Calculated properties

Cu₄TiTe₄ (P-43m); r2SCAN+rVV10; bulk elastic modulus: 66 GPa
LaTeCl (P4/nmm), (201) surface; r2SCAN+rVV10; surface energy γ: 0.66 J m-2